DFT results

| Crystal | Symmetry | Theory | Result |
|---|---|---|---|
| K4OCl2 | I4/mmm, tetragonal | DD-RSH-CAM | computed bandgap 4.43 eV |
| AgCd2AlSe4 | I-42m | GGA-PBEsol | average electron effective mass 0.09 m_0 |